According to GGA-PBEsol, rhombohedral Al4C3 in R-3m (+2% uniaxial strain along [0001]) has an avg. transverse strain εT of -0.230 %.